{"compound": "HfMo2C2N", "space_group": "P3m1", "method": "PET-OMat-S (machine-learned potential)", "remark": "without LO-TO splitting", "highest zone-center phonon frequency [cm-1]": 622}
{"compound": "NbNi5", "space_group": "F-43m", "system": "at 4 GPa", "method": "r2SCAN meta-GGA", "remark": "without LO-TO splitting", "highest zone-center phonon frequency [cm-1]": 467}